| Compound | Case | Functional | Remark | Binding energy to a neighboring Mo vacancy (positive = attractive) [eV] | E_m into a neighbouring V_Mo [eV] | Relative activation energy for vacancy hopping vs Mo (barrier difference less binding) [eV] |
|---|---|---|---|---|---|---|
| La on Mo's site in amorphous Mo2C | mean over sites | RPBE on r2SCAN geometries | not checked against measurements; a learned potential made the glass; only 1 site gave a value; sites were chosen for an easy hop of the host's atom | 1.21 | 0.15 | -1.66 |